First-principles data

- (001)-oriented tetragonal La6Sn3O2 surface (I4/mmm): r²SCAN ΔE_ads of undissociated N2 at the r²SCAN level -0.25 eV
- (112)-oriented tetragonal MnAl3 surface (I4/mmm): r²SCAN ΔE_ads of undissociated N2 at the r²SCAN level -0.17 eV